Computed values

With r2SCAN on r2SCAN+rVV10 geometries, we obtain for a surface Cu atom (bonded to 9 Cu, and to Cl of the adsorbate; level with the adsorbate-free surface's top heavy atom; one of 3 alike) beside reacted WO2Cl2 (split into ClO2W (on Cu) and Cl (on Cu)) on clean (111) surface of copper (coverage 1.14 per nm²) (remark: other products may be lower) a Bader atomic charge q(Cu) in the electronic ground state of 0.15 e, a QTAIM charge of Cu in the presence of the core hole, including the hole's charge of 0.65 e and a spread of initial-state Cu 2p3/2 binding-energy shifts over like sites (maximum minus minimum) of 0.07 eV.

Calculations on the Cu interstitial in IrSi (Pnma, no. 62) with DFT-r2SCAN yield a Cu Bader charge of -0.25 e, a magnetic moment on the Cu atom of 0 Bohr magnetons, a V_rel of 11.5 Å3, a minimum Cu-Si distance of 2.20 angstrom and a minimum Cu-Ir distance of 2.52 angstrom.